{"compound": "CdSe", "space_group": "R3m", "method": "r2SCAN+rVV10", "Cd c-axis RMS displacement at 298 K [Å]": 0.152, "298 K rms displacement ⟨u_⊥c²⟩^(1/2) of cadmium atoms [Å]": 0.150, "Se c-axis RMS displacement at 298 K [Å]": 0.133, "298 K rms displacement ⟨u_⊥c²⟩^(1/2) of selenium atoms [Å]": 0.132}